{"compound": "BN", "system": "lattice N atom given an initial recoil energy, h-BN structure, bonded to 3 B, 192-atom cell, 0 K, r2SCAN+rVV10 lattice parameters, PKA direction [-0.1 -0.52 0.62 1] in four-index notation, 77° off-bond, 1.2 Å impact parameter on the B atom 3.0 Å ahead, individual trajectory, recoil energy 24.8 eV", "method": "HSE06 on r2SCAN geometries", "remark": "not checked against measurements", "energy stored in the relaxed damage [eV]": 9.41}